| Crystal | Symmetry | Theory | Remark | top zone-centre optical mode [1/cm] |
|---|---|---|---|---|
| tetragonal Al$_2$BSb$_3$ | I$\bar{4}$m2 | PET-OMAD-S (machine-learned potential) | without LO-TO splitting | 500 |
| rhombohedral MnSiO$_3$ | R$\bar{3}$ | PBEsol | without LO-TO splitting | 761 |
| BaCaZn2Pb2 | P-3m1 | PBEsol | without LO-TO splitting | 186 |
| rhombohedral ordered Si$_{0.4}$Ge$_{0.6}$ | R3m | PBEsol | without LO-TO splitting | 466 |